| Crystal | Space group | Method | Result |
|---|---|---|---|
| trigonal Zr3Co8Ga | P3m1, #156 | DFT (r2SCAN) | mean atoms-in-molecules (AIM) basin volume for Zr 13.4 Å3; mean atoms-in-molecules (AIM) basin volume for Co 13.4 Å3; mean atoms-in-molecules (AIM) basin volume for Ga 15.2 Å3 |
| perovskite SrUO3 | - | r2SCAN+U | saturation magnetization 0.29 T |